Within DFT (PBEsol), LiCuSn [P6<sub>3</sub>/mmc, No. 194] (wavelength: 250, thickness: 10) is found to have a lowest plasma energy E<sub>p</sub> over electric-field directions of 5.79 eV, a ratio of the second-largest to the largest principal plasma energy of 0.76, a reflectance R at λ = 250 nm of 55 %, a plasmonic figure of merit −ε′/ε″ at 250 nm of 0.75, a L* of 87 and an a* (CIE 1976 L*a*b*) of 1.
KSr<sub>3</sub>F<sub>6</sub> [R-3m, No. 166] was studied in r2SCAN meta-GGA, where its lowest plasma energy E<sub>p</sub> over electric-field directions equals 0.02 eV and its solar absorptance of a flat surface equals 64 %.